According to LDA, ordered Sn2SbBr0.5Cl0.5 in P2/m (remark: doubtful: it includes the strain energy of another functional's geometry) has a mixing enthalpy with respect to R-3m Sn2SbCl and R-3m Sn2SbBr of 3.195 meV/atom.